DFT results

At the rev-vdW-DF2 level, Hf6C2O in P-31m shows a V/N of 15.7 Å^3/atom.

At the r²SCAN level, Ti4Bi2SbAs5 in Pm, No. 6 shows a V/N of 19.4 Å^3/atom.

At the PET-OMat-S (machine-learned potential) level, GeSiC in P3m1 (at 1.5 GPa) shows a V/N of 14.1 Å^3/atom.

At the r²SCAN level, Pd3PtAg2Ga2 in I4mm shows a V/N of 15.2 Å^3/atom.

According to GGA-PBEsol, Mg5SSeTe3 in R3m, No. 160 (under uniaxial strain of +1.6% in the [0001] direction) has a V/N of 29.7 Å^3/atom.

According to GGA-PBEsol, FeCoPt2Ni4 in C222, No. 21 has a V/N of 11.8 Å^3/atom.

At the HSE level, FeSi in Pm-3m (-1% biaxial strain in the (111) plane) shows a V/N of 9.9 Å^3/atom.

At the HSE level, Be2ScWS3O3 in P1, No. 1 shows a V/N of 13.2 Å^3/atom.

According to PET-MAD-S 1.6+D3(BJ) (machine-learned potential), CaNiF6 in R-3, No. 148 (under uniaxial strain of +1.5% in the [1-100] direction) has a V/N of 12.8 Å^3/atom.

At the r²SCAN level, RbHgScF6 in P312, No. 149 shows a V/N of 19.2 Å^3/atom.

At the optB88-vdW level, CdHgS2 in Pmc21, No. 26 shows a V/N of 26.7 Å^3/atom.

At the vdW-DF3-opt2 level, Ti6Nb4CoPd in I4/mmm shows a V/N of 16.0 Å^3/atom.

At the rVV10 level, Ti2ZrS5Se in P3m1 shows a V/N of 21.3 Å^3/atom.

At the r²SCAN level, Ta2W2Ag in I4/mmm, No. 139 shows a V/N of 17.1 Å^3/atom.

At the GGA-PBEsol level, Nb4Ni4SiGe3 in I4mm, No. 107 shows a V/N of 13.9 Å^3/atom.

According to HISS, Nb2GaSb3 in P-4m2, No. 115 has a V/N of 19.9 Å^3/atom.